Calculated properties

[DFT-HSE06] tetragonal HfTi3P2 [I4mm], Vac_P⁰ (next to 1 Hf and 8 Ti), 30-atom cell: density of states within about 0.4 eV of the Fermi level = 0.499 states/eV per atom
[DFT-PBEsol] monoclinic Sc4SiAsS2 [P2/m]: density of states within about 0.4 eV of the Fermi level = 0.291 states/eV per atom